- C$_{24}$H$_{56}$BiI$_9$N$_4$ (space group P$\bar{1}$, no. 2), [010] axis strained uniaxially by +3%: HISS CBM effective mass 5.46 m₀
- K2SiBr6 (space group I4/m): LAK CBM effective mass 0.49 m₀
- C4Cl3CoO4Ge (space group R3): rVV10 CBM effective mass 2.38 m₀
- tricalcium tungstate (space group P2$_1$/c, no. 14), [100] axis strained uniaxially by -1.2%: PBEsol CBM effective mass 1.10 m₀
- orthorhombic antimony trisulfide: TASK CBM effective mass 0.43 m₀
- C$_2$P$_2$Te$_3$ (space group Pnma, no. 62): r2SCAN+rVV10 CBM effective mass 0.39 m₀
- Mg$_2$HgCdSe$_4$ (space group P3m1, no. 156): r2SCAN CBM effective mass 0.12 m₀
- La$_2$FeAlO$_6$ (space group C2/m, no. 12), (001)-plane biaxial strain: +1%: r2SCAN (remark: doubtful) CBM effective mass 2.42 m₀